First-principles data

formula; space group; method; mean electron mass [electron masses]
Sb4Se3Te3; R-3m; mTASK; 0.18